Computed values

We ran MACE-MPA-0 (machine-learned potential) on ZnLaPt [P4/nmm] and found that its bulk modulus is 75 GPa.
We ran PET-OMat-S (machine-learned potential) on TaNb2Mn3 [P4/mmm] and found that its bulk modulus is 216 GPa.
When HfZr<sub>2</sub>MoN<sub>4</sub> [I4/mmm] is calculated with PET-OMat-S (machine-learned potential), the bulk modulus is 255 GPa.
When CaAgSb [P63mc] is calculated with DFT-PBEsol, the bulk modulus is 58 GPa.
When ordered Al<sub>0.5</sub>In<sub>1.5</sub>GeS [C2] is calculated with MACE-MPA-0 (machine-learned potential), the bulk modulus is 52 GPa.
When Sc4RhIn [P4/mmm] is calculated with DFT-PBEsol, the bulk modulus is 75 GPa.
When SrMg<sub>6</sub>InGa [P4mm] is calculated with DFT-HSE06, the bulk modulus is 38 GPa.
When VMo<sub>2</sub>W<sub>3</sub> [P4/mmm] is calculated with MACE-MPA-0 (machine-learned potential), the bulk modulus is 332 GPa.